Compound, Symmetry, Case, Method, Result
tetragonal GaTaO4 (110), I41/amd, d_slab = 9.1 Å, PBEsol, average nearest-neighbor distance 1.866 Å; film thickness (nucleus to nucleus) 8.798 Å; min. internuclear distance 1.798 Å
monoclinic Ba4Cl5F3, Pm, -, SevenNet-0 (machine-learned potential), volume per atom 26.7 Å^3/atom